Cu2 Te3 Ti1 (space group C2/m), wavelength: 633, thickness: 10 by PBEsol -> reflectance at 633 nm 45 %, −Re(ε)/Im(ε) at a wavelength of 633 nm 0.00, CIELAB L* 73, CIELAB a* -2, b* (yellowness/blueness) 2, chroma in the L*a*b* color space 3
I4 Na1 Sb1(111) slab (space group P2/c) by r2SCAN+rVV10 -> E_surf 0.21 J/m²
Ni4 O5 Zn1 (space group C2/m) by r2SCAN+U (remark: without scattering by spins) -> BTE-calculated LTC along the a axis at room temperature using r2SCAN+U 18.64 W m⁻¹ K⁻¹, lattice thermal conductivity along the b axis at room temperature (BTE, r2SCAN+U) 22.74 W m⁻¹ K⁻¹, r²SCAN+U Boltzmann transport lattice thermal conductivity κ_lat along [001] at room temperature 18.80 W m⁻¹ K⁻¹, lattice thermal conductivity along the most conductive direction at room temperature (BTE, r2SCAN+U) 22.74 W m⁻¹ K⁻¹, average lattice thermal conductivity of the isotopically pure crystal at room temperature (BTE, r2SCAN+U) 19.73 W m⁻¹ K⁻¹
Ta5N6 (space group P63/mcm) by r2SCAN -> room-temperature resistivity 139.3 μΩ-cm
rock-salt YN (space group Fm-3m) by HSEsol -> calculated band-gap energy 0.97 eV [observed: band gap 1.5 eV]
RhPd3Bi8 (space group P2/m), (110) surface by r2SCAN+rVV10 -> E_surf 0.68 J/m²
ZnInGaTe4 (space group I-4) by r2SCAN+rVV10 -> density 5.70 g/cm3, decomposition energy ΔEd (compound minus competing phases) 3 meV per atom, atomization energy per atom 2.94 eV per atom
InSb-IV(001) slab (space group Cmcm), terminated at a different atomic plane by r2SCAN+rVV10 -> E_surf 0.46 J/m²
CuPt-ordered GaAs₀.₅P₀.₅ by HSE06+D3 -> calculated smallest direct gap 2.02 eV, density 4.89 g/cm3, decomposition energy ΔEd (compound minus competing phases) 12 meV per atom [observed: GaAs0.5P0.5 (alloy, F-43m): smallest direct gap 2.04 eV (polycrystal, 1e+17 carriers per cm³, 300 K, electroreflectance)]
Mg2 N3 Ta1 (space group Cmc2₁) by G0W0 with spin-orbit coupling -> calculated band-gap energy 4.61 eV
CrVO4-type FePO₄ by r2SCAN+U -> lowest Γ-point optical vibrational wavenumber 131 cm⁻¹
Co3 Ho2 Tm2 (space group R-3m) by r2SCAN -> volume 20.3 Å^3/atom
Mg3Ga2S6 (space group R3) by r2SCAN -> volume 23.1 Å^3/atom
Ir2 V1 (space group I4₁/amd) by r2SCAN -> calculated band-gap energy 0.00 eV
Cs1 Pb1 Tl1 (space group Imma) by r2SCAN -> density 7.93 g/cm3, decomposition energy ΔEd (compound minus competing phases) 114 meV per atom, atomization energy per atom 2.02 eV per atom, D(EF) 0.55 per eV per atom
B2 Mo1 Ni1 (space group Pnma) by r2SCAN -> ratio of the second-largest to the largest principal plasma energy 0.97, solar absorptivity of a planar surface 43 %, daylight transmittance at a film thickness of 200 nm 0.00 %, −Re(ε)/Im(ε) at a wavelength of 555 nm 0.00, reflectance at 555 nm 51 %, absolute reflectance anisotropy between polarizations at 555 nm 2 points
Li3Mg4Ni (space group P4/mmm) by r2SCAN -> magnetization M 0.04 μB per atom
β-Zr₂N₂S by r2SCANh -> static relative permittivity 20.8
Bi2 Ca4 O9 (space group P-3c1) by G0W0 from r2SCAN (with r2SCAN's spin-orbit coupling added) -> calculated lowest direct energy gap at the G0W0 level including spin–orbit interaction 3.69 eV, calculated energy difference between the lowest direct and fundamental quasiparticle gaps (G₀W₀ including spin–orbit coupling) 0.07 eV
Li1 N3 Si2 (space group Cmc2₁), temperature: 300, mass of: Li, mass: 23.0 by Boltzmann equation in r2SCAN, with Li's mass set to 23 -> orientation-averaged phonon thermal conductivity at room temperature from the Boltzmann transport equation using r²SCAN and a modified mass for one element 30.45 W m⁻¹ K⁻¹, maximum directional κL at room temperature from the r2SCAN phonon Boltzmann transport equation with one element's mass modified 33.30 W m⁻¹ K⁻¹, r2SCAN BTE phonon thermal conductivity κph in the direction of poorest heat conduction at room temperature, with one element assigned a different mass 26.09 W m⁻¹ K⁻¹, lattice thermal conductivity anisotropy κ_max/κ_min at room temperature with one element's mass changed (BTE, r2SCAN) 1.28, isotopically pure average lattice thermal conductivity at room temperature (r2SCAN, BTE, one element's mass changed) 31.23 W m⁻¹ K⁻¹, average phonon linewidth-to-frequency ratio at room temperature from the r2SCAN Boltzmann transport equation with the mass of one element modified 0.98 %
MgGa10O16 (space group R3m) by r2SCAN -> density 5.78 g/cm3, decomposition energy ΔEd (compound minus competing phases) 28 meV per atom, atomization energy per atom 4.94 eV per atom
K1 Li1 O4 Zn3 (space group Cm) by TASK -> calculated TASK lowest direct band gap minus fundamental band gap 0.00 eV
Ni5 O8 (space group R-3m) by r2SCAN+U -> bulk modulus B0 131 GPa
hexagonal YGaO₃ (space group P6₃cm) by r2SCAN -> lattice thermal conductivity along the most conductive direction at room temperature (r2SCAN) 14.72 W m⁻¹ K⁻¹